DFT results

Q: What does DFT (r2SCAN) give for N at a vacancy trap on the Ir sublattice of orthorhombic IrSi (Pnma, No. 62) (N with 3 Si and 1 Ir neighbors) (remark: not checked against measurements)?
A: The binding energy of interstitial N to the vacancy (positive if they attract, without zero-point energy) is 1.69 eV and the binding energy of interstitial N to the vacancy (positive if they attract, with zero-point energy) is 1.70 eV.

Q: What does RPBE on rescaled r2SCAN geometries give for N trapped at a vacancy of C in TaC (Fm-3m) (N next to 6 Ta) (remark: not checked against measurements)?
A: The binding energy of interstitial N to the vacancy (positive if they attract, without zero-point energy) is 4.89 eV and the binding energy of interstitial N to the vacancy (positive if they attract, with zero-point energy from r2SCAN) is 4.95 eV.

Task: estimate the r2SCAN on rescaled RPBE geometries result for N trapped at a vacancy in Ni (Fm-3m) (ferromagnetic, N next to 5 Ni) (remark: not checked against measurements; this functional tends to overestimate metals' moments).
Answer: binding energy of interstitial N to the vacancy (positive if they attract, without zero-point energy) 0.51 eV and binding energy of interstitial N to the vacancy (positive if they attract, with zero-point energy from RPBE) 0.51 eV

Task: estimate the DFT (r2SCAN) result for one nitrogen atom captured by a single vacancy in cubic Pt (Fm-3m, No. 225) (N adjacent to 4 Pt) (remark: not checked against measurements; run without spin, though r2SCAN would give the crystal moments; a site further from the vacancy may bind it more).
Answer: binding energy of interstitial N to the vacancy (positive if they attract, without zero-point energy) 0.10 eV and binding energy of interstitial N to the vacancy (positive if they attract, with zero-point energy) 0.10 eV

Q: What does DFT (r2SCAN) give for one nitrogen atom captured by a single vacancy in hexagonal Hf (P63/mmc, No. 194) (N adjacent to 5 Hf) (remark: not checked against measurements; a site further from the vacancy may bind it more)?
A: The binding energy of interstitial N to the vacancy (positive if they attract, without zero-point energy) is -0.50 eV and the binding energy of interstitial N to the vacancy (positive if they attract, with zero-point energy) is -0.49 eV.

Task: estimate the r2SCAN+rVV10 on rescaled r2SCAN geometries result for N trapped at a vacancy of Si in Ni3Si (Pm-3m) (N next to 1 Si and 4 Ni) (remark: not checked against measurements).
Answer: binding energy of interstitial N to the vacancy (positive if they attract, without zero-point energy) 1.15 eV and binding energy of interstitial N to the vacancy (positive if they attract, with zero-point energy from r2SCAN) 1.18 eV

Task: estimate the PBEsol on rescaled r2SCAN geometries result for N at a vacancy trap on the Ni sublattice of cubic NiAl (Pm-3m, No. 221) (N with 1 Ni and 4 Al neighbors) (remark: not checked against measurements).
Answer: binding energy of interstitial N to the vacancy (positive if they attract, without zero-point energy) 0.95 eV and binding energy of interstitial N to the vacancy (positive if they attract, with zero-point energy from r2SCAN) 0.95 eV